Simulation summary

r2SCAN-D4//ωB97X-D3(BJ) gives the gas-phase dissociative ionization e⁻ + SiMe3(NiPr2) → SiMe2(NiPr2)⁺ + CH3 + 2 e⁻ (remark: not checked against measurements) a 0 K thermochemical threshold energy of 8.80 eV.
PBEsol gives the band of the Si-F stretch of F bonded to Si (mixed with the Si-N stretch of NH bonded to two Si; motion of the slab's own bonds; the higher in wavenumber of 2 such; 2 modes per cell) on amorphous Si3N4 with 4.3 F and 4.3 NH per nm² (A$_{cell}$ = 1.2 nm²) (remark: such values missed their lab check in r2SCAN+rVV10; one small patch, and a learned potential made the glass) a harmonic band position averaged over modes with intensities as weights of 908 cm-1.
r2SCAN ΔSCF predicts that an O atom (of a hydroxyl; neighbours Zn at 2.20 Å (which has 4 O), In at 2.21 Å (5 O), In at 2.26 Å (5 O); H at 0.975 Å; 0.97 Å from the defect) at interstitial H (charge +1; as a hydroxyl; nearest metals Zn at 2.6 Å, In at 2.6 Å, In at 2.7 Å, Zn at 2.9 Å and Zn at 3.1 Å) in low-density amorphous InGaZnO$_{4}$ (5.24 g/cm³) (remark: a learned potential made the glass; without the cell's charged background, about 0.2 eV higher per unit of positive charge) has a core-electron binding energy shift ΔCEBE of O 1s from the O mean in the defect-free film of 2.06 eV.
CCSD(T)//ωB97X-D3(BJ) gives the gas-phase DEA channel Cu(C$_{2}$H$_{4}$) + e⁻ → Cu⁻ + C$_{2}$H$_{4}$ (remark: not checked against measurements) a 0 K thermochemical threshold energy of -0.96 eV.
PBEsol ΔSCF on r2SCAN+rVV10 geometries gives a surface Zn atom (bonded to 4 O; 1.6 Å below the surface's top heavy atom; one of 8 alike) of hydroxylated wurtzite ZnO(10-10), with 3.0 terminal OH, 3.0 bridging OH and 3.0 H2O per nm² (remark: its calibration, in a metal, may not carry over) a Zn 2p3/2 ionization potential (IP, relative to vacuum, aligned to one experimental line) of 1025.88 eV.
ωB97M-V//r2SCAN+rVV10 gives GaCl3 adsorbed on Si(100)-(2×1), with one H on each dimer atom (coverage 0.85 per nm², intact) (remark: not checked against measurements; counts from the monomer, though the vapour can be largely dimers; at best metastable, as a reacted form is lower in r2SCAN+rVV10) an adsorption energy (negative if bound) of -0.70 eV.
LC-ωPBE-D3(BJ)/SMD//B3LYP-D4 predicts that the aqueous reaction H2O + [SiH(OH)(BH3)(SiH3)]⁻ → [Si(OH)2(BH3)(SiH3)]⁻ + H2 (non-ionized species at 1 mol·L⁻¹ in pure water, solvent not modeled explicitly) (remark: checked against only a few measurements) has a ΔG of reaction (25 °C) of -70.8 kJ/mol.
r2SCAN+rVV10 predicts that a surface Ru atom (bonded to 9 Ru, and to S of the adsorbate; 0.1 Å above the adsorbate-free surface's top heavy atom; one of 3 alike) beside adsorbed atomic S on adsorbate-free Ru(0001) (0.99 nm⁻² coverage) has a lower end of the Ru–Ru bond-length range of 2.59 Å, a max. Ru-Ru bond distance of 2.87 Å and a Ru–S bond length to the adsorbate of 2.30 Å.
r2SCAN predicts that the ($\mathrm{Ga_{Al}}$ + $\mathrm{V_{N}}$) complex in AlN (defect charge of -1) (remark: the vacancy's electrons may be shared out unevenly) has an average net Bader charge of 4 aluminum atoms at a distance of 3.2 Å from the defect centre of 2.41 e, a QTAIM charge of a single N atom 3.7 Å away from the defect centre of -2.42 e, a QTAIM charge of a single Al atom 3.9 Å away from the defect centre of 2.41 e, a QTAIM charge of a single Al atom 4.0 Å away from the defect centre of 2.41 e and an average net Bader charge of 2 nitrogen atoms at a distance of 4.0 Å from the defect centre of -2.45 e.
rev-vdW-DF2 predicts that scission of CNH$_{2}$* into CNH* and H* on the (011) face of IrSi terminated by Si (axes b < a < c) has a stretched N-H bond length in the TS geometry (bond breaking) of 1.48 Å, a ν‡ (magnitude of the imaginary frequency, fixed slab) of 943 cm-1, a net atomic Bader charges summed over the adsorbate in the transition state of -0.63 e and a ZPVE correction to the forward barrier height of -0.21 eV.
r2SCAN+rVV10 gives an S atom (in OS; bonded to O, and to 2 Ir of the surface) of reacted SOCl2 (split into OS (on Ir) and 2 × Cl (on Ir)) on adsorbate-free Ir(111) (0.98 nm⁻² coverage) (remark: other products may be lower) an internuclear distance of the sulfur-oxygen bond of 1.59 Å, a shortest S–Ir_surf bond distance of 2.28 Å, a max. S-Ir bond length (adsorbate-substrate) of 2.29 Å and a perpendicular height above the outermost heavy atom of the adsorbate-free substrate of 1.9 Å.
PBEsol predicts that the point defect $\mathrm{Y_{C}}$ in 4H-CSi (polytype 4H, site C(k), defect charge +2, unpaired electrons: 1, Y off-site after relaxation) (remark: from a small supercell, whose images affect the defect strongly) has a d(Y–Si) for the nearest Si atom among the neighbours of Y and of its original site of 2.36 Å, an Y–Si bond-stretching force constant (closest Si atom among the neighbours of Y and of its original site) of 14.6 eV/Å², a 2nd shortest Y–Si distance, counting neighbors of Y and of its unrelaxed position of 2.37 Å, an Y–Si bond-stretching force constant k (2nd closest Si among the neighbours of Y and of its original site) of 16.9 eV/Å², an yttrium–carbon separation (2 closest C atoms neighbouring Y or its initial position) of 2.45 Å and a spring constant for stretching between yttrium and each of the 2 closest carbon atoms adjacent to it or to its initial position of 5.2 eV/Å².
r2SCAN ΔSCF on r2SCAN+rVV10 geometries gives a C atom (bonded to H and 2 C; one of 5 alike) of intact adsorbed aniline on bare m-ZrO$_{2}$($\bar{1}$11) surface (0.75 nm⁻² coverage) (remark: its lab check passed, but had no case like this) a C 1s binding energy (referenced to the vacuum level of the adsorbate-free surface, calibrated to one measured line) of 290.03 eV.
HSE06 gives the point defect $\mathrm{Cd_{Ga}}$ in GaN (total magnetization (μB): 1 for q = 0, 0 for q = -1) (remark: from an extrapolated curve; such values missed their lab check) a reorganization energy in charge state 0, from the optimized geometry of charge state -1 of 0.32 eV and a dimensionless Huang–Rhys coupling constant S for the defect relaxing in charge state 0 from its charge -1 geometry of 7.2.
ωB97X-D3(BJ) predicts that gaseous W(SiH3)Br4 has an electric dipole moment of 1.31 D.
HSE06 on r2SCAN geometries gives the twin lamella three spacings thick on (111) in AlSb [F-43m] (both faces together) a potential energy offset for electrons across the fault, cation-face side minus anion-face side of 0.008 eV.
r2SCAN gives B-doped wurtzite Al$_{0.75}$Sc$_{0.25}$N with B on 8.33% of cation sites (-2% biaxially strained (0001) film, disorder represented by a single Al$_{32}$Sc$_{12}$B$_{4}$N$_{48}$ SQS, concerted polarization flip through the flat-layered hexagonal structure) (remark: not checked against measurements) a switching barrier E$_{b}$ of 304.6 meV per formula unit and a ΔE(reversed − initial), same dopant site occupancy of 2.2 meV per formula unit.
HSE06+rVV10 on r2SCAN+rVV10 geometries gives single W atom on freestanding InSe monolayer with one Se vacancy in the top Se layer (remark: not checked against measurements; may not be converged; the highest hop lies on one face, not in the crossing; assumes that the spin changes freely; leaving the opening costs more) a barrier to cross the sheet from its most stable binding site of 4.18 eV.
CCSD(T)//ωB97X-D3(BJ) gives electron-impact ion-pair formation from gas-phase TiF(OH)$_{3}$ yielding TiF(OH)$_{2}$⁺ and OH⁻ (remark: not checked against measurements) a 0 K thermochemical threshold energy of 10.78 eV.
rev-vdW-DF2//r2SCAN+rVV10 gives the reaction [C2H3O2]* + WCl5 → Cl* + [C2H3O2]WCl4* at a full inhibitor layer of acetic acid (bound by AcOH + OH* → C2H3O2* + H2O; 5.4 per nm²), less one molecule per cell, on amorphous Al2O3 with 7.2 OH per nm² (1.11 nm² cell) (remark: not checked against measurements; from a constrained structure, not a true saddle; one patch of a glass that a learned potential made; the reference layer relaxed to a lower form; the slab has a lower form) a ΔE$_{TS}$ (vs. separated reactants) of 0.37 eV and an activation energy from the adsorbed state of 1.79 eV.
r2SCAN+rVV10//rev-vdW-DF2 predicts that loss of one H atom from adsorbed CHCCHC to the surface, forming CHCCC* and H*, on Al-terminated CuAl$_{2}$(001) (θ phase) (remark: not checked against measurements; the surface itself rearranges) has a reaction energy for separately adsorbed reactants and products of 0.08 eV.
CCSD(T)//ωB97X-D3(BJ) predicts that the gas-phase ion-pair formation e⁻ + StBu → (CH3)2CS⁺ + CH3⁻ + e⁻ (parent molecule: tert-butanethiyl radical) (remark: not checked against measurements) has a 0 K thermochemical threshold energy of 9.88 eV.
harmonic transition-state theory on optB88-vdW//rev-vdW-DF2 gives MoO(CH$_{2}$CHCH$_{2}$)* → Mo(CH$_{2}$CHCH$_{2}$)* + O* on Mo(321) (remark: the same calculation in rev-vdW-DF2 missed its lab check on barriers) a log10 k$_{fwd}$ (s⁻¹) at 200 °C of 7.8, a log10 k$_{fwd}$ (s⁻¹) at 300 °C of 8.7, a log10 k$_{fwd}$ (s⁻¹) at 400 °C of 9.3 and a log10 of the reverse reaction rate per site in s⁻¹ at unit coverages and 300 °C of 7.3.
r2SCAN predicts that the point defect $\mathrm{Rh_{i}}$ in monoclinic HfO$_{2}$ [P2$_{1}$/c, no. 14] (total magnetization (μB): 0 for q = +3, 1 for q = +2) (remark: a lower electronic state was found; such values missed their lab check) has a spectral width of the emission at T = 0 K (e⁻ capture, initial q = +3) of 0.63 eV.
r2SCAN+rVV10 gives bis(ethylcyclopentadienyl)ruthenium adsorbed on a full inhibitor layer of trimethoxy(propyl)silane (bound by Si(nPr)(OMe)3 + H* → SiC5H13O2* + CH4O; 1.6 per nm²) on amorphous Ta$_{2}$O$_{5}$ surface bearing 4.7 OH groups per nm² (slab cell with a surface area of 1.27 nm²) (remark: not checked against measurements; one patch of a glass that a learned potential made; the slab has a lower form) an E$_{ads}$ of the molecule (negative = bound) of -0.93 eV.
HSE06 (relaxed in HSE06) predicts that interstitial O in amorphous In-Zn-O with an In/Zn atomic ratio of 1/5 (at a site where it rests at charge 0 as a peroxide ion, with O bonded to In at 2.13 Å, In at 2.44 Å, and O bonded to Zn at 1.97 Å, Zn at 2.07 Å, In at 2.22 Å) (remark: a learned potential made the glass; not checked against measurements, and a related check on crystals missed; one site in one model) has an E$_{CBM}$ - E(0/1-) of 0.46 eV, an E$_{CBM}$ - E(1-/2-) of 1.53 eV, an E(0/2-) - E$_{VBM}$ of 1.23 eV, an E(0/1-) - E$_{VBM}$ of 1.76 eV and an E(1-/2-) - E$_{VBM}$ of 0.69 eV.
LDA gives Ba-alloyed SrTiO$_{3}$ perovskite with 1 Ba on the Sr sublattice per 4 formula units ((001) layer, 0% equibiaxial strain, Pm space group, pc axes a ≤ b) (remark: not checked against measurements; for one orientation of the dopants; its symmetry isn't settled; omits the quantum motion that keeps real SrTiO3 non-polar; includes local shifts around the defects) a mean polar displacement Δ_Ti along a of 0.037 Å, an average Ti polar off-centering along b of 0.037 Å and a mean Ti polar displacement along the c axis of 0.029 Å.
RPBE//rev-vdW-DF2 predicts that CH$_{3}$NCH$_{2}$ on the (111) surface of rhodium (remark: the same calculation in rev-vdW-DF2 missed its lab check on binding energies) has a harmonic ΔG$_{ads}$ at 200 °C, 10 Pa of 0.71 eV, a harmonic ΔG$_{ads}$ at 300 °C, 10 Pa of 0.99 eV and a harmonic ΔG$_{ads}$ at 400 °C, 10 Pa of 1.26 eV.
rev-vdW-DF2 gives solid Al(iPr-amd)2Cl (hypothetical molecular crystal, C2/c, primitive cell containing 2 f.u., structure prototype: the Ga analog) a mass density of 1.198 g/cm^3 and a length of the unique-axis lattice vector of 12.674 Å.
ωB97M(2)//PBE0-D3(BJ) predicts that the gas-phase reaction cyclo[C(CH2CH3)CH2CH2CH2CH] → cyclo[C(CH2CH3)CHCH2CHCH] + H2 (remark: not checked against measurements) has a reaction enthalpy Δ$_{r}$H at T = 298 K of 106.3 kJ/mol.
r2SCAN-D4/SMD//B3LYP-D4 predicts that HF attack with Si–N bond breaking at the SiF$_{2}$-NH site of a SiF$_{2}$NH(SiH$_{2}$NH)$_{2}$ ring cluster representing silicon nitride in aqueous medium (3 extra explicit H2O, [etchant] = 1 M, associative pathway) (remark: this method missed its lab check; the change with temperature is unreliable; ωB97M-V's Si-N barriers are far below those from measured etch rates) has a log₁₀(k$_{TST}$/s⁻¹) per bond (80 °C, [etchant] = 1 M) of 4.6.
ωB97X-D3(BJ) gives the gas-phase oxidative addition MoI4 + HCl → MoHClI4 a first reactant's Hirshfeld charge on molybdenum of 0.34 e, a reacting Cl-H bond distance in reactant 2 of 1.28 Å, a Cl–H Mayer bond order in the second reactant (reacting bond) of 0.99 and a q(Cl) (Hirshfeld, second reactant) of -0.13 e.